## jacobsite (manganese ferrite)
r2SCAN+U+rVV10 results
largest atomic moment: 3.98 μB
magnetisation: 0.76 T
lead of parallel spins over the best other order: -177 meV per magnetic atom
lab value: ordered moment 4.6 μB (spinel, powder, for Mn, 4.2 K, mean over tetrahedral A site, about 81% Mn, rest Fe, neutron diffraction), saturation magnetisation 0.513 T (spinel)

## monoclinic PdSi7O16 (#5)
r2SCAN0 results
remark: the magnetic order is undecided
largest atomic moment: 0.76 μB
magnetisation: 0.06 T
lead of parallel spins over the best other order: 0.0 meV per magnetic atom